First-principles data

1. MgZnO2 (space group R-3m): PET-MAD-S 1.6+D3(BJ) (machine-learned potential) energy relative to the Cmmm (form 1) structure -68.57 meV/atom